{"formula": "CuBi", "sg": "P63/mmc", "case": "+1.2% uniaxial strain along [1-100]", "xc": "DFT-PBE", "mean density of states in a window of roughly ±0.2 eV centred on EF [states/eV per atom]": 0.420, "mean Fermi speed [10⁵ m/s]": 8.518, "strain energy [meV atom⁻¹]": 0.522, "uniaxial normal stress (compression negative) [GPa]": 0.685}